DFT results

| crystal | method | remark | result |
|---|---|---|---|
| amorphous Fe0.55B0.32W0.13 | DFT (r2SCAN) | a learned potential made the glass | dens. 9.38 g/cm^3 |
| amorphous Nb61La17Ti12Si10 oxide | r2SCAN+rVV10 | a learned potential made the glass | dens. 4.60 g/cm^3 |
| amorphous Si0.56Ge0.24Al0.2O1.9 | r2SCAN+rVV10 | a learned potential made the glass | dens. 2.68 g/cm^3 |
| amorphous Si66Al34 oxynitride with 65% N | r2SCAN+rVV10 | a learned potential made the glass | dens. 3.01 g/cm^3 |
| amorphous Zn0.69In0.31Ox | r2SCAN+rVV10 | a learned potential made the glass | dens. 6.10 g/cm^3 |
| amorphous Co66Si20B14 | DFT (r2SCAN) | a learned potential made the glass | dens. 7.54 g/cm^3 |
| amorphous Al0.69Ba0.17Hf0.14O1.49 | r2SCAN+rVV10 | a learned potential made the glass | dens. 4.47 g/cm^3 |
| amorphous As36Ga28S36 | r2SCAN+rVV10 | a learned potential made the glass | dens. 4.06 g/cm^3 |
| amorphous Hf0.68Al0.32O1.84 | r2SCAN+rVV10 | a learned potential made the glass | mass density ρ_m 7.919 g/cm^3; Young's modulus 158.887 GPa; ⟨CN_cation⟩ 5.910; mean bond length ⟨d⟩ 2.033 Å; formation energy per atom (E_form) -3.586 eV/atom |
| amorphous Sn0.52In0.38Si0.1O1.81 | r2SCAN+rVV10 | a learned potential made the glass | dens. 6.30 g/cm^3 |
| amorphous silicon tantalum oxynitride (Ta/(Si+Ta) = 0.18, N/(N+O) = 0.22) | a learned potential | - | ρ_mass 3.434 g/cm^3; atomic density 70.234 atoms/nm³; ⟨CN_cation⟩ 4.156 |
| amorphous Ge28As23Te30Se19 | r2SCAN+rVV10 | a learned potential made the glass | mass density ρ_m 4.972 g/cm^3; Young's modulus 22.348 GPa; mean coordination 2.813; mean bond length ⟨d⟩ 2.540 Å; formation energy per atom (E_form) 0.007 eV/atom |